2,2,6,6-tetramethyl-3,5-heptanedione (enol) adsorbed on non-crystalline Si$_3$N$_4$ with 4.3 surface NH$_2$ and 4.3 surface NH per square nanometer (2.33 nm² surface unit cell) was studied in r²SCAN+rVV10 (remark: one patch of a glass that a learned potential made; the slab has a lower form), where its shortest distance from the molecule's O to the surface's H equals 2.29 Å and its Q$_{Bader}$(adsorbate) equals 0.00 e.